First-principles data

formula; case; theory; remark; result
individual NO molecule on an unsupported graphene monolayer containing a single-ring six-vacancy cluster with 6 O_C substitutions on its rim; at the transition state for passing through; RPBE-D3(0) on r²SCAN+rVV10 geometries; -; M_tot (spin) 1 μ_B
substitutional N on an O site near the amorphous Al2O3/amorphous InGaZn4O7 interface; 5.2 Å into the amorphous Al2O3 from interface 1, at a site bonded to 3 Al; HISS; "one site in one model; the same calculation in HSE06 missed its lab check"; defect effective U parameter centered on charge state 0 0.00 eV
hydroxylated hexagonal La2O3(0001), with 10.0 OH per nm²; Mo atom (bonded to 6 F, and to O of the surface) of intact adsorbed MoF6, coverage 0.83 per nm²; r²SCAN ΔSCF on r²SCAN+rVV10 geometries; "its lab check passed, but had no case like this; one of several forms of this termination; the surface is metastable, as it has a lower form; its calibration, in a metal, may not carry over; a bond of the surface opens; a little less sure, as it converged slowly; less sure for a transition metal in a compound"; Mo 3d5/2 BE (vs. E_vac of the adsorbate-free surface, one-point calibration to experiment) 237.50 eV
uncovered (111) face of iridium; "band of the skeletal bend at CH bonded to two C and Ru (the lower in wavenumber of 2 such; 3 modes per cell) at the reacting site after the step Ru(EtCp)2 → C14H17Ru* + H* (Ru(EtCp)2 dissociates at a C-H bond of an ethyl's CH3), 1.0 nm² cell"; r²SCAN+rVV10; "such values missed their lab check in r2SCAN+rVV10; the product may have lower forms"; "position of the band's lowest-lying mode in the harmonic approximation 587 cm⁻¹; max. harmonic freq. in the band 611 cm⁻¹"